Computed values

## thermal ALD MoSi$_{2}$ from MoBr$_{4}$ + SiH$_{4}$ (in that order) on Mo/Si-terminated tetragonal MoSi$_{2}$(110), doses: 10 Pa for 2 s then 100 Pa for 10 s, with 5 s purges
a mean-field microkinetic model on optB88-vdW//rev-vdW-DF2 (worse than guessing on published processes) results
remark: this model missed its lab check; growth from the precursor alone may be false; self-limited growth; the amount may depend on the film's assumed reach; the outcome rests on a by-product's vapour pressure, which is very unsure
net Mo growth per cycle (400 °C): 20 atoms/nm²
net Si growth per cycle (400 °C): 39 atoms/nm²